amorphous organosilicate dielectric (SiCOH) averaging 0.67 methyl groups per silicon atom (simulated as Si27C18O45H54), reaction Si-CH3 + NH3 → Si-NH2 + CH4 of one molecule with one Si-CH3 bond, post-reaction structure, single representative site, starting from Si-C length 1.83 Å, attacked Si coordination 3 O + 1 C, leaving C coordination 3 H + 1 Si, angles at C of 108, 111 and 113 deg to the bond by r2SCAN+rVV10 (remark: the glass is a bond-switching model) → internuclear distance r between the attacked silicon and the nitrogen of the attacking molecule 1.69 Å
SiH3 adsorbate on Si-terminated TaSi2(10-12) bearing 9.2 Cl atoms nm⁻², surface cell area 1.53 nm² by optB88-vdW//rev-vdW-DF2 (remark: the same calculation in rev-vdW-DF2 missed its lab check on clean surfaces; the surface itself rearranges; the layer rearranges into a higher form than its reference, and a lower one may exist; may include a further rebuilding of the surface; the layer is metastable) → formation energy referenced to gas-phase SiH4 and H2 0.70 eV, weakening of adsorption relative to the clean surface (positive if weaker) 1.52 eV
amorphous SiO2 film surface with an areal OH density of 4.1/nm², tricarbonyl(trimethylenemethane)ruthenium adsorbed on a full inhibitor layer of butyltrihydroxysilane (bound by Si(nBu)(OH)3 + H* → SiC4H11O2* + H2O; 2.8 per nm²), less one molecule per cell,, 1.45 nm² supercell by transition-state theory on rev-vdW-DF2//r2SCAN+rVV10 (remark: not checked against measurements; one patch of a glass that a learned potential made; the slab has a lower form; with estimated vibrations) → decadic logarithm of the molecular desorption rate constant in s⁻¹ at 150 °C 12.3
Ir/Ir(1 ML)/Cu(111) with the overlayer pseudomorphic, single adatom by transition-state theory on PBEsol (remark: not checked against measurements; the adatom is partly embedded, or the surface buckles under it; the added element's arrangement is assumed; the prefactor is assumed, and may be tenfold off) → adatom-surface atom exchange rate per path at 25 °C 0.0077 s⁻¹, adatom-surface atom exchange rate per path at 100 °C 9.5 s⁻¹, adatom-surface atom exchange rate per path at 250 °C 35000 s⁻¹, adatom-surface atom exchange rate per path at 400 °C 3.5e+06 s⁻¹
the second intermediate in the aqueous oxidation of the Ge-Sn bond of GeF3-SnH3 (a cluster model of GeSn) by H2O2, 3 further explicit waters, etchant at 1 mol/L, multistep oxidation; at this point: adduct by B3LYP-D4/C-PCM → interatomic distance r(Ge-Sn) for the bond to the departing group 2.650 Å, d(Ge–O) of the new bond 2.212 Å, new bond–leaving group bond angle 90 °
gas-phase reaction Al(C2H5)2Cp → AlH(C2H5)Cp + C2H4 by CCSD(T)//PBE0-D3(BJ) (remark: the same calculation in ωB97M-V missed its lab check) → 298 K enthalpy of reaction 114.0 kJ/mol
aqueous cleavage of the B-O bond of [B(OH)F2-OSiH3]⁻ (a cluster model of borosilicate glass) by HF, 3 extra explicit H2O, [etchant] = 1 M, dissociative mechanism by ωB97M-V/C-PCM//B3LYP-D4 (remark: this method missed its lab check) → relative Gibbs energy of the pre-reactive complex (25 °C, separated reactants as zero) 9.9 kJ/mol, Gibbs energy of the first transition state relative to the separated reactants (B-O breaks and H transfer, 25 °C) 64.8 kJ/mol, G(intermediate) − G(separated reactants) at 25 °C (bond cleaved, no new bond in its place) 59.9 kJ/mol, free energy of the product complex with respect to the isolated reactants at 25 °C -1.9 kJ/mol
free-standing (001) slab of polar orthorhombic (Pca21) Hf0.5Zr0.5O2 with 3 cation layers, polar c axis, layer-by-layer Hf/Zr ordering, no adsorbates by r2SCAN+rVV10 (remark: not checked against measurements; it may have no barrier to the lower form; only metastable) → interlayer spacing between cation layers 1 and 2 (numbered from the positively polarized surface) 2.450 Å, interlayer spacing between cation layers 2 and 3 (numbered from the positively polarized surface) 2.517 Å